- Si substituted for Cu at the (211) twin boundary of θ-phase CuAl2, area per solute atom of 0.74 nm²: GGA-PBEsol (remark: not checked against measurements) E_seg at the most stable segregation site, relative to a substitutional site in bulk CuAl2 (negative if bound) -0.18 eV
- S substituting for Al at the metastable form of the coincidence interface of Al-terminated θ-CuAl2(001) with Ta-terminated WC-type TaN(0001), substituting on the most compressed Al site, one solute atom per 1.08 nm², matched at 3:15 surface cells, rotated by 15°, TaN strained by 0.1% and -3.7%: r²SCAN (remark: not checked against measurements; an idealized interface, with no sites tried inside the TaN; the clean interface may be only metastable) segregation energy relative to a substitutional site in bulk CuAl2 (negative = favorable segregation) -0.67 eV
- Al substituting for Cu at the coincidence interface of Al-terminated θ-CuAl2(001) with TiN(001), one antisite atom per 0.72 nm², 1:4 coincidence of surface cells, 0° rotation, TiN strained by 0.3% and 0.3%: r²SCAN (remark: not checked against measurements; an idealized interface, with no sites tried inside the TiN) E_seg at the most stable segregation site, relative to a substitutional site in bulk CuAl2 (negative if bound) 0.32 eV
- Cu substituting for Al at the coincidence interface of Al-terminated θ-CuAl2(001) with Ti(0001), substituting on the most compressed Al site, one antisite atom per 1.08 nm², matched at 3:15 surface cells, rotated by 15°, Ti strained by 0.1% and -3.6%: r²SCAN (remark: not checked against measurements; an idealized interface, with no sites tried inside the Ti; the partner has distorted; may not be fully relaxed; the host has moments that may be an artifact; the interface was relaxed in a higher electronic state) segregation energy relative to a substitutional site in bulk CuAl2 (negative = favorable segregation) -0.37 eV
- Cu substituting for Al at the coincidence interface of Al-terminated θ-CuAl2(001) with O-terminated α-quartz SiO2(0001), substituting for Al 3.5 Å from the interface plane, one antisite atom per 1.08 nm², matched at 3:5 surface cells, rotated by 15°, SiO2 strained by 3.5% and -0.4%: r²SCAN (remark: not checked against measurements; an idealized interface, with no sites tried inside the SiO2; the partner has distorted; a lower structure may exist) segregation energy relative to a substitutional site in bulk CuAl2 (negative = favorable segregation) -0.20 eV
- Cl substituting for Al at the coincidence interface of Al-terminated θ-CuAl2(001) with two sheets of graphene, 1 solute atom/1.08 nm², supercell matching 3:20 surface cells, rotation θ = 15°, ε(graphene) = 3.5%, -0.4%: r²SCAN+rVV10 (remark: not checked against measurements; an idealized interface, with no sites tried inside the graphene; the solute relaxes over 1 Å off that site) E_seg at the most stable segregation site, relative to a substitutional site in bulk CuAl2 (negative if bound) -2.19 eV